| Crystal | Case | Functional | Remark | Free-surface segregation energy of a solute from a substitutional site in bulk Rh to the Rh fracture surface (negative if bound) [eV] |
|---|---|---|---|---|
| Mn segregant at the N-terminated Rh(111)/WC-type TaN(0001) coincidence interface | one impurity atom per 1.00 nm², near-coincidence match of 16:13 surface cells, in-plane rotation 13.9°, misfit accommodated by straining TaN 1.5% and 1.5% | r2SCAN | not checked against measurements; an idealized interface, with no sites tried inside the TaN; the host has moments that may be an artifact; the fracture surfaces are metastable | -0.27 |